{"compound": "PbFCl-type gadolinium oxychloride", "system": "Br_Cl, site fraction 1/8", "method": "DD-r²SCANH", "computed largest spacing between adjacent energy levels near the Fermi level [eV]": 6.756, "computed gap between the highest occupied and lowest unoccupied levels [eV]": 6.756, "total magnetic moment per cell [Bohr magnetons]": 56, "maximum site-projected spin moment [Bohr magnetons]": 6.952}
{"compound": "rhombohedral AcFBrI", "space_group": "No. 160", "method": "r²SCAN+D3(BJ)", "remark": "doubtful", "directionally averaged hole effective mass (harmonic mean) [m0]": 0.994}
{"compound": "CuAg3TiTe4", "space_group": "I222", "method": "PBEsol", "enthalpy of formation [eV per atom]": -0.25}
{"compound": "Fr4OCl2", "system": "(100) film, about 14 Å thick (on the ordered crystal's own axes), with Cs for the outermost Fr", "method": "optPBE-vdW", "IP [eV]": 2.39}